First-principles data

the reactant complex of the gas-phase protolysis Ir(MeCp)(chd) + HCl → Ir(chd)Cl + MeCpH (singlet; MeCpH: 1-methylcyclopentadiene, chd: 1,3-cyclohexadiene) was studied in PW6B95-D3(BJ)//ωB97X-D3(BJ) (remark: not checked against measurements), where its H_rel (298 K, separated reactants as zero) equals -25.1 kJ/mol.
Within PW6B95-D3(BJ)//ωB97X-D3(BJ), the reactant complex of the gas-phase oxidative addition Rh(Me-amd)(CO) + NH3 → RhH(Me-amd)(NH2)(CO) (singlet; Me-amd: N,N'-dimethylacetamidinate) (remark: not checked against measurements) is found to have a H_rel (298 K, separated reactants as zero) of -128.1 kJ/mol.
Within r2SCAN-D4//ωB97X-D3(BJ), the product complex of the gas-phase reaction Hf(N(CH3)2)3Cp + HOSiH2OSiH2OH → Hf(OSiH2OSiH2OH)(N(CH3)2)2Cp + HN(CH3)2 (singlet; second reactant: a molecular model of a pair of neighbouring silanols; surface modeled: silica) (remark: not checked against measurements) is found to have a H_rel (298 K, separated reactants as zero) of -178.0 kJ/mol.
an intermediate formed when TiBr₄ undergoes gas-phase ligand exchange with Al(CH₃)₃ to yield Ti(CH₃)Br₃ and Al(CH₃)₂Br (singlet, with both the old and the new bonds) was studied in PW6B95-D3(BJ)//ωB97X-D3(BJ) (remark: not checked against measurements), where its H_rel (298 K, separated reactants as zero) equals -42.8 kJ/mol.
the reactant complex of the gas-phase ligand exchange Si(CH3)3(N(CH3)2) + Al(CH3)3 → Si(CH3)4 + Al(N(CH3)2)(CH3)2 (singlet) was studied in r2SCAN-D4//ωB97X-D3(BJ) (remark: not checked against measurements), where its H_rel (298 K, separated reactants as zero) equals -99.1 kJ/mol.
the product complex of the gas-phase protolysis Pt(MeCp)(CH3)3 + CH3OH → Pt(CH3O)(CH3)3 + MeCpH (singlet; MeCpH: 1-methylcyclopentadiene) was studied in PBE0-D3(BJ)//ωB97X-D3(BJ) (remark: not checked against measurements), where its H_rel (298 K, separated reactants as zero) equals 68.7 kJ/mol.
the reactant adduct of the vapor-phase abstraction step AlH(CH₃)₂ + OH → Al(CH₃)₂ + H₂O (doublet) was studied in r2SCAN-D4//ωB97X-D3(BJ) (remark: not checked against measurements), where its H_rel (298 K, separated reactants as zero) equals -237.1 kJ/mol.
Within PBE0-D3(BJ)//ωB97X-D3(BJ), the product complex (PC) for the ligand exchange IrCl₃(g) + AlH₃(g) → IrHCl₂(g) + AlH₂Cl(g) (triplet) (remark: not checked against measurements; strong spin-orbit coupling is left out) is found to have a H_rel (298 K, separated reactants as zero) of -354.7 kJ/mol.
the post-reactive complex for H₂O + SiF(OSiH₃)₃ → HF + Si(OH)(OSiH₃)₃ (gas phase) (singlet; second reactant: a molecular model of a fluoride; surface modeled: silica) was studied in PW6B95-D3(BJ)//ωB97X-D3(BJ) (remark: not checked against measurements), where its H_rel (298 K, separated reactants as zero) equals 9.4 kJ/mol.
the reactant complex of the gas-phase reaction Si(CH3)3(N(CH3)2) + Si(OH)(OSiH3)3 → Si(CH3)3(OSi(OSiH3)3) + HN(CH3)2 (singlet; second reactant: a molecular model of a lone silanol; surface modeled: silica) was studied in PW6B95-D3(BJ)//ωB97X-D3(BJ) (remark: not checked against measurements), where its H_rel (298 K, separated reactants as zero) equals -50.0 kJ/mol.
Within PW6B95-D3(BJ)//ωB97X-D3(BJ), an intermediate formed when Al(C₂H₅)₃ undergoes gas-phase ligand exchange with AlH₃ to yield AlH(C₂H₅)₂ and AlH₂(C₂H₅) (singlet, with both the old and the new bonds) (remark: not checked against measurements) is found to have a H_rel (298 K, separated reactants as zero) of -129.3 kJ/mol.
Within PBE0-D3(BJ)//ωB97X-D3(BJ), the reactant-side complex (gas-phase oxidative addition, RhCl(PF₃) + SiH₂Cl₂ → RhH(SiHCl₂)Cl(PF₃)) (triplet) (remark: not checked against measurements) is found to have a H_rel (298 K, separated reactants as zero) of -43.5 kJ/mol.
Within ωB97M-V//ωB97X-D3(BJ), the reactant complex of the gas-phase ligand exchange Ti(N(CH3)2)4 + AlH3 → TiH(N(CH3)2)3 + AlH2(N(CH3)2) (singlet) (remark: not checked against measurements) is found to have a H_rel (298 K, separated reactants as zero) of -134.8 kJ/mol.
Within PBE0-D3(BJ)//ωB97X-D3(BJ), the product complex of the gas-phase protolysis CoCp2 + HCl → CoCpCl + CpH (doublet) (remark: not checked against measurements) is found to have a H_rel (298 K, separated reactants as zero) of -29.8 kJ/mol.
Within r2SCAN-D4//ωB97X-D3(BJ), the reactant complex of the gas-phase oxidative addition Ir(EtCp) + HI → IrH(EtCp)I (triplet) (remark: not checked against measurements; strong spin-orbit coupling is left out) is found to have a H_rel (298 K, separated reactants as zero) of -124.4 kJ/mol.
Within ωB97M-V//ωB97X-D3(BJ), an intermediate of the gas-phase reaction SiCl(CH3)3 + Si(NH2)4 → Si(CH3)3(NH2) + SiCl(NH2)3 (singlet, whose only reacting bonds are the old Si-N and the new Si-N; second reactant: a molecular model of an amino group; surface modeled: silicon nitride) (remark: not checked against measurements) is found to have a H_rel (298 K, separated reactants as zero) of 9.1 kJ/mol.
Within r2SCAN-D4//ωB97X-D3(BJ), an intermediate formed when Ni(CH₂CHCH₂)₂ undergoes gas-phase ligand exchange with AlH₃ to yield NiH(CH₂CHCH₂) and AlH₂(CH₂CHCH₂) (singlet, with both the old and the new bonds) (remark: not checked against measurements) is found to have a H_rel (298 K, separated reactants as zero) of -107.5 kJ/mol.
Within PBE0-D3(BJ)//ωB97X-D3(BJ), the product complex of the gas-phase oxygen transfer MoO2Cl2 + CO → MoOCl2 + CO2 (singlet) (remark: not checked against measurements; spin-contaminated) is found to have a H_rel (298 K, separated reactants as zero) of 33.5 kJ/mol.
the product complex of the gas-phase reaction CoCp2 + Si(NH2)4 → Co(NHSi(NH2)3)Cp + CpH (doublet; second reactant: a molecular model of an amino group; surface modeled: silicon nitride) was studied in ωB97M-V//ωB97X-D3(BJ) (remark: not checked against measurements), where its H_rel (298 K, separated reactants as zero) equals 54.6 kJ/mol.
Within PW6B95-D3(BJ)//ωB97X-D3(BJ), an intermediate of the gas-phase ligand exchange Rh(CH2CHCHCH2)Cp + AlCl3 → Rh(CH2CHCHCH2)Cl + AlCpCl2 (singlet, with both the old and the new bonds) (remark: not checked against measurements) is found to have a H_rel (298 K, separated reactants as zero) of -31.8 kJ/mol.
the reactant complex of the gas-phase ligand exchange Pt(MeCp)(CH3)3 + AlH3 → PtH(CH3)3 + AlH2(MeCp) (singlet) was studied in PW6B95-D3(BJ)//ωB97X-D3(BJ) (remark: not checked against measurements), where its H_rel (298 K, separated reactants as zero) equals -39.3 kJ/mol.
Within r2SCAN-D4//ωB97X-D3(BJ), the reactant complex of the gas-phase oxygen transfer Co(CO)3 + N2O → CoO(CO)3 + N2 (doublet) (remark: not checked against measurements; spin-contaminated) is found to have a H_rel (298 K, separated reactants as zero) of -52.5 kJ/mol.
Within ωB97M-V//ωB97X-D3(BJ), an intermediate of the gas-phase addition MoOCl4 + BCl3 → Mo(BCl2O)Cl5 (singlet, with both the old and the new bonds) (remark: not checked against measurements) is found to have a H_rel (298 K, separated reactants as zero) of 44.1 kJ/mol.
an intermediate of the gas-phase ligand exchange RhCl(CO)2 + Zn(C2H5)2 → Rh(C2H5)(CO)2 + Zn(C2H5)Cl (singlet, with both the old and the new bonds) was studied in PBE0-D3(BJ)//ωB97X-D3(BJ) (remark: not checked against measurements), where its H_rel (298 K, separated reactants as zero) equals -158.6 kJ/mol.
the pre-reaction complex of the gas-phase protolysis MoO₂I₂ + N₂H₄ → MoO₂(NH₂NH)I + HI (singlet) was studied in PW6B95-D3(BJ)//ωB97X-D3(BJ) (remark: not checked against measurements), where its H_rel (298 K, separated reactants as zero) equals -66.6 kJ/mol.
the reactant complex of the gas-phase abstraction TiCpCl3 + CH3 → TiCpCl2 + CH3Cl (doublet) was studied in PBE0-D3(BJ)//ωB97X-D3(BJ) (remark: not checked against measurements), where its H_rel (298 K, separated reactants as zero) equals -6.1 kJ/mol.
the product complex of the gas-phase ligand exchange Cu(P(CH3)3)(acac) + AlH3 → CuH(P(CH3)3) + AlH2(acac) (singlet; acac: acetylacetonate) was studied in PBE0-D3(BJ)//ωB97X-D3(BJ) (remark: not checked against measurements), where its H_rel (298 K, separated reactants as zero) equals -217.8 kJ/mol.
an intermediate formed when HfF₄ undergoes gas-phase ligand exchange with AlH₃ to yield HfHF₃ and AlH₂F (singlet, with both the old and the new bonds) was studied in r2SCAN-D4//ωB97X-D3(BJ) (remark: not checked against measurements), where its H_rel (298 K, separated reactants as zero) equals -115.2 kJ/mol.
the Al(CH₃)₃···Si(NH₂)(OSiH₃)₃ reactant complex leading to Al(NHSi(OSiH₃)₃)(CH₃)₂ and CH₄ in the gas phase (singlet; second reactant: a molecular model of an amino group on oxide; surface modeled: silicon oxynitride) was studied in PW6B95-D3(BJ)//ωB97X-D3(BJ) (remark: not checked against measurements), where its H_rel (298 K, separated reactants as zero) equals -93.7 kJ/mol.
Within PW6B95-D3(BJ)//ωB97X-D3(BJ), the pre-reaction complex of the gas-phase ligand exchange IrF₆ + Al(CH₃)₂Cl → IrClF₅ + Al(CH₃)₂F (quartet) (remark: not checked against measurements; strong spin-orbit coupling is left out) is found to have a H_rel (298 K, separated reactants as zero) of -185.0 kJ/mol.
Within r2SCAN-D4//ωB97X-D3(BJ), the entrance-channel complex of the gas-phase SiH(CH₃)₃ + O → SiH(CH₂)(CH₃)₂ + OH abstraction (triplet) (remark: not checked against measurements) is found to have a H_rel (298 K, separated reactants as zero) of -14.9 kJ/mol.
an intermediate of the gas-phase silylation Rh(acac)(cod) + Si2H6 → Rh(SiH3)(cod) + SiH3OC(CH3)(CHC(CH3)(O)) (singlet, whose only reacting bonds are the old Rh-O and the new Rh-Si; acac: acetylacetonate, cod: 1,5-cyclooctadiene) was studied in PW6B95-D3(BJ)//ωB97X-D3(BJ) (remark: not checked against measurements), where its H_rel (298 K, separated reactants as zero) equals -33.9 kJ/mol.